Computed values

r2SCAN meta-GGA predicts that a neutral Ir vacancy in Mg5IrPt4 (P4/mmm) (40-atom cell) has a density of states N(E) averaged over approximately EF ± 0.4 eV of 0.289 states/eV per atom.
HISS predicts that the (100) Au2Se4SiSr surface (I222) (9.8 Å slab) has a calculated band gap Eg of 2.77 eV.
DFT (PBEsol) gives Al4CuNiRu2 (I4mm) a minimum optical phonon frequency ω_min at the Γ point (imaginary modes negative) of 148.8 cm^-1.
r2SCAN meta-GGA gives the (110) surface of PdAu8 (I4/mmm) (18.2 Å film) an average nearest-neighbour interatomic distance of 2.861 Å, a vertical distance between the film's topmost and bottommost nuclei of 16.31 Å and a minimum atomic pair distance r_min of 2.846 Å.
HSE06 hybrid DFT predicts that Zr substituting for Ti in TiAl2 (I41/amd) (1 in 8) has a density of states N(E) averaged over approximately EF ± 0.4 eV of 0.321 states/eV per atom.
r2SCAN meta-GGA gives the neutral point defect V_S (site 4 of 4) in Mo2NbReS8 (Imm2) (24-atom cell, μi = μi(pure element)) (remark: doubtful: it includes the strain energy of another functional's geometry) an E_form of 2.93 eV.
r2SCAN meta-GGA gives Al3Cd9Mn2 (C2) a density of states N(E) averaged over approximately EF ± 0.4 eV of 0.388 states/eV per atom, a near-EF spin polarization of -32.85 %, a maximum atom-resolved spin moment of 3.737 μB and a MnAl6–MnCd6 mixing energy (Cmcm endmembers as reference) of 96.10 meV/atom.
N12 predicts that CoLa2NiO5 (P-1) has a net spin moment of 0.23 μB/atom.
HSE06 hybrid DFT predicts that the point defect Sn_Al (site 1 of 5) in Al5InP4Sb2 (P3m1) (1/15 substitution) has a substitution energy of 1.95 eV.
HSE06 hybrid DFT predicts that SeTeW (Pmmn) has a calculated max. energy gap near EF of 1.307 eV and a calculated ε(lowest unoccupied) − ε(highest occupied) of 1.307 eV.
r2SCAN meta-GGA gives BaCoF6 (R-3m) an average volume per atom of 14.0 A^3/atom.
r2SCAN meta-GGA predicts that the (10-11) Nb6Ru7 surface (R-3m) (4.4 Å slab) has an E_vac − EF of 4.03 eV.
HSE06 hybrid DFT predicts that the point defect O_N (site 3 of 4) in Al2InN2P (Cm) (1/12 substitution) (remark: doubtful: it includes the strain energy of another functional's geometry) has a substitution energy of -1.14 eV.
EAM (force field) gives the (110) Co4CuTi5 surface (P4/mmm) (4.1 Å slab) a surface energy per unit area of 1.70 J m⁻².
rVV10 predicts that the point defect Bi_Ti in 1T-titanium ditelluride (1/9 substitution) has a substitution energy of 2.38 eV.
HISS predicts that the neutral point defect V_As in AlAsC2Nb4 (P-6m2) (periodic cell with 32 atoms) has a density of states N(E) averaged over approximately EF ± 0.4 eV of 0.315 states/eV per atom.
r²SCAN+D3(BJ)-ATM gives AlBiTe3 (P2_1/m) an average volume per atom of 37.0 A^3/atom.
r²SCAN+D3(BJ)+SOC gives the (001) CuRu6Ta5 surface (Immm) (13.1 Å slab) (remark: doubtful) a density of states N(E) averaged over approximately EF ± 0.2 eV of 0.604 states/eV per atom.
r2SCAN meta-GGA gives the (010) CuLa2Sn6 surface (Amm2) (4.5 Å slab) (remark: doubtful) a density of states N(E) averaged over approximately EF ± 0.2 eV of 0.593 states/eV per atom.
DFT (PBEsol) gives Au3Ga6Sr2 (P-62m) an E_f of -0.52 eV/atom.
r²SCAN+D3(BJ) predicts that As substituting for Te in 1T-HfTe2 (P-3m1) (1 in 18) has a cell length a of 3.957 Å, a c lattice constant of 6.696 Å, an average bond length at the dopant site (3 nearest neighbors) of 2.612 Å and a volume change per atom of -1.818 %.
r²SCAN+rVV10 predicts that CaMgMo2O12Te2 (P-4) has an average volume per atom of 13.5 A^3/atom.
HSE06 hybrid DFT predicts that the (101) face of MgIn2Se4 (magnesium indium selenide) (I-42m) (10.3 Å slab) has a calculated min. direct gap of 2.069 eV.
DFT-LDA predicts that the neutral point defect V_Se in 2H-niobium diselenide (24-atom simulation cell, Se-rich chemical potentials) (remark: doubtful: it includes the strain energy of another functional's geometry) has an E_form of 2.51 eV.